Within DFT (r2SCAN), Ag<sub>5</sub>Zn<sub>4</sub>In (P4/mmm) is found to have an Ag 4d orbital occupancy per atom of 9.8, an E<sub>F</sub>-referenced center of mass of the occupied Ag 4d partial DOS of -5.46 eV, a Zn 3d orbital occupancy per atom of 10, an E<sub>F</sub>-referenced center of mass of the occupied Zn 3d partial DOS of -7.90 eV, an In 5s orbital occupancy per atom of 1.3 and an E<sub>F</sub>-referenced center of mass of the occupied In 5s partial DOS of -5.82 eV.
Within DFT (r2SCAN), Sc<sub>6</sub>Ru<sub>7</sub>Ga<sub>16</sub> (Fm-3m) is found to have a Ga 4p orbital occupancy per atom of 2.1 and an E<sub>F</sub>-referenced center of mass of the occupied Ga 4p partial DOS of -3.50 eV.
Within DFT (r2SCAN), Th<sub>2</sub>Mn<sub>12</sub>P<sub>7</sub> (P-6) is found to have a P 3p orbital occupancy per atom of 3.9 and an E<sub>F</sub>-referenced center of mass of the occupied P 3p partial DOS of -4.74 eV.
Within DFT (r2SCAN), Zr2CoPTe (P63/mmc) is found to have a Zr 4d orbital occupancy per atom of 3.2, an E<sub>F</sub>-referenced center of mass of the occupied Zr 4d partial DOS of -2.71 eV, a Co 3d orbital occupancy per atom of 7.9, an E<sub>F</sub>-referenced center of mass of the occupied Co 3d partial DOS of -2.14 eV, a P 3p orbital occupancy per atom of 3.7 and an E<sub>F</sub>-referenced center of mass of the occupied P 3p partial DOS of -4.98 eV.
Mn<sub>2</sub>CrAl (Fm-3m) was studied in DFT (r2SCAN), where its Mn 3d orbital occupancy per atom equals 5.6, its E<sub>F</sub>-referenced center of mass of the occupied Mn 3d partial DOS equals -3.47 eV, its Cr 3d orbital occupancy per atom equals 5.0, its E<sub>F</sub>-referenced center of mass of the occupied Cr 3d partial DOS equals -2.71 eV, its Al 3p orbital occupancy per atom equals 2.9 and its E<sub>F</sub>-referenced center of mass of the occupied Al 3p partial DOS equals -3.44 eV.
Y<sub>2</sub>MnPt<sub>4</sub>Ga<sub>3</sub> (P-4m2) was studied in DFT (r2SCAN), where its Ga 4s orbital occupancy per atom equals 1.2, its E<sub>F</sub>-referenced center of mass of the occupied Ga 4s partial DOS equals -7.20 eV, its Ga 4p orbital occupancy per atom equals 2.4 and its E<sub>F</sub>-referenced center of mass of the occupied Ga 4p partial DOS equals -3.58 eV.
Within DFT (r2SCAN), Sr<sub>2</sub>IrInN (P4/mmm) is found to have a N 2p orbital occupancy per atom of 4.2 and an E<sub>F</sub>-referenced center of mass of the occupied N 2p partial DOS of -5.05 eV.
Within DFT (r2SCAN), Pb<sub>2</sub>ZrTiO<sub>6</sub> (R3) is found to have a Ti 3d orbital occupancy per atom of 2.0, a titanium 3d band centre (filled states only, valence band top at zero) of -3.24 eV, an O 2p orbital occupancy per atom of 4.9 and an oxygen 2p band centre (filled states only, valence band top at zero) of -2.38 eV.
Cs<sub>2</sub>NaInH<sub>6</sub> (Fm-3m) was studied in DFT (r2SCAN), where its Cs 5p orbital occupancy per atom equals 6.0, its cesium 5p band centre (filled states only, valence band top at zero) equals -7.94 eV, its In 5s orbital occupancy per atom equals 0.9, its indium 5s band centre (filled states only, valence band top at zero) equals -5.61 eV, its In 5p orbital occupancy per atom equals 2.0 and its indium 5p band centre (filled states only, valence band top at zero) equals -2.49 eV.
C12H23Al2NO (P-1) was studied in r²SCAN+rVV10, where its C 2p orbital occupancy per atom equals 3.2, its carbon 2p band centre (filled states only, valence band top at zero) equals -3.72 eV, its O 2p orbital occupancy per atom equals 4.2 and its oxygen 2p band centre (filled states only, valence band top at zero) equals -5.49 eV.
Within r²SCAN+U, TlPbUCl<sub>6</sub> (P-31c) is found to have a Tl 6s orbital occupancy per atom of 2.0, a thallium 6s band centre (filled states only, valence band top at zero) of -5.22 eV, a Tl 6p orbital occupancy per atom of 0.6, a Pb 6s orbital occupancy per atom of 2.0, a lead 6s band centre (filled states only, valence band top at zero) of -8.14 eV and a Pb 6p orbital occupancy per atom of 1.2.
LaMgSn<sub>2</sub> (P4/mmm) was studied in DFT (r2SCAN), where its La 5d orbital occupancy per atom equals 2.6, its E<sub>F</sub>-referenced center of mass of the occupied La 5d partial DOS equals -2.36 eV, its La 4f orbital occupancy per atom equals 0.2, its E<sub>F</sub>-referenced center of mass of the occupied La 4f partial DOS equals -1.12 eV, its Sn 5s orbital occupancy per atom equals 1.5 and its E<sub>F</sub>-referenced center of mass of the occupied Sn 5s partial DOS equals -7.20 eV.
Within DFT (r2SCAN), Ca2Ir3PtSn4 (P-4m2) is found to have an Ir 5d orbital occupancy per atom of 8.3, an E<sub>F</sub>-referenced center of mass of the occupied Ir 5d partial DOS of -2.61 eV, a Pt 5d orbital occupancy per atom of 9.1, an E<sub>F</sub>-referenced center of mass of the occupied Pt 5d partial DOS of -3.71 eV, a Sn 5s orbital occupancy per atom of 1.4 and an E<sub>F</sub>-referenced center of mass of the occupied Sn 5s partial DOS of -8.12 eV.
Within DFT (r2SCAN), YAuSnS<sub>3</sub> (Pnma) is found to have an Y 4d orbital occupancy per atom of 1.7, an Au 5d orbital occupancy per atom of 9.5, a gold 5d band centre (filled states only, valence band top at zero) of -4.16 eV, a Sn 5s orbital occupancy per atom of 1.8, a tin 5s band centre (filled states only, valence band top at zero) of -5.91 eV and a Sn 5p orbital occupancy per atom of 1.8.
Ga2TaNb2S6 (R32) was studied in r²SCAN+rVV10, where its Ga 4s orbital occupancy per atom equals 1.7, its E<sub>F</sub>-referenced center of mass of the occupied Ga 4s partial DOS equals -3.98 eV, its Ga 4p orbital occupancy per atom equals 1.2, its Ta 5d orbital occupancy per atom equals 3.9, its Nb 4d orbital occupancy per atom equals 4.2 and its E<sub>F</sub>-referenced center of mass of the occupied Nb 4d partial DOS equals -2.99 eV.
Within r²SCAN+rVV10, Ta<sub>4</sub>WSe<sub>10</sub> (Cm) is found to have a Ta 5d orbital occupancy per atom of 3.9, a W 5d orbital occupancy per atom of 5.0, an E<sub>F</sub>-referenced center of mass of the occupied W 5d partial DOS of -2.71 eV, a Se 4p orbital occupancy per atom of 4.3 and an E<sub>F</sub>-referenced center of mass of the occupied Se 4p partial DOS of -3.22 eV.